DFT results

## brianite (Na<sub>2</sub>CaMg(PO<sub>4</sub>)<sub>2</sub>)
r2SCAN shifted to the HSE06 gap results
lowest photon energy with direct absorption coefficient α<sub>dir</sub> ≥ 1 μm⁻¹: 7.98 eV
calculated onset energy in excess of the band gap E<sub>g</sub>: 0.80 eV
lowest photon energy with direct absorption coefficient α<sub>dir</sub> ≥ 10 μm⁻¹: 8.68 eV
direct contribution to the absorption coefficient at 589 nm: 0.00 per μm
limiting efficiency of a 0.5-micrometre-thick solar cell based on the direct absorption spectrum: 0.0 %

## Ti<sub>3</sub>Ni<sub>2</sub>Rh (P4/mmm)
r2SCAN results
density of states at the Fermi level: 0.85 per eV per atom

## RbTaTeO6 (Imma)
r2SCAN results
formation energy: -2.15 eV atom⁻¹

## Mn<sub>6</sub>O<sub>11</sub>F (Amm2)
r2SCAN+U results
atomic volume: 9.5 Å3/atom